First-principles data

Calculations on a W-on-Hf substitution next to a Si-on-Hf substitution in monoclinic hafnium oxide (net spin 1 μB at charge +1 and 2 μB at charge 0, in a metastable form at charge 0) with HISS yield a mass-weighted displacement ΔQ between the charge states (+1/0) of 1.73 amu^½ Å and a largest displacement of an atom between the charge states (+1/0) of 0.16 Å. With DD-r2SCAN, we obtain for an O vacancy next to a Ge-on-Si substitution in quartz (silica) (space group P3221, no. 154) (net spin 1 μB at charge -1 and 0 μB at charge -2) (remark: the same atoms are lower as another defect) a mass-weighted displacement ΔQ between the charge states (-1/-2) of 5.25 amu^½ Å and a largest displacement of an atom between the charge states (-1/-2) of 0.58 Å.